First-principles data

We ran r2SCAN on Pr<sub>6</sub>Fe<sub>13</sub>In in I4/mcm, #140 (remark: 4f moments left out; the magnetic order is undecided) and found that its total magnetic moment per atom is 0.0 Bohr magnetons per atom.
We ran r2SCAN on LiBiO<sub>2</sub> in Ibam, #72 and found that its total magnetic moment per atom is 0.0 Bohr magnetons per atom.
When ZrPb<sub>2</sub> in P6<sub>2</sub>22, #180 is calculated with r2SCAN, the total magnetic moment per atom is 0.0 Bohr magnetons per atom.
We ran r2SCAN+rVV10 on Ti<sub>2</sub>IBr<sub>3</sub> in Pmn2<sub>1</sub>, #31 and found that its E<sub>form</sub> is -1.2 eV atom⁻¹.
When Na in Im-3m is calculated with r2SCAN, the total magnetic moment per atom is 0.0 Bohr magnetons per atom.
When chalcopyrite MgSiAs2 in I-42d is calculated with r2SCAN, the volumetric mass density is 3.59 g/cm^3, the energy above the convex hull of competing phases is -21 meV atom⁻¹ and the cohesive energy per atom is 3.45 eV atom⁻¹.
We ran r2SCAN on Cs3Au2F9 in C2/m and found that its volume is 20 Å3/atom.
We ran r2SCAN+D4 on TaAsF<sub>8</sub> in P2<sub>1</sub>/m, #11 and found that its theoretical band gap is 6.3 eV.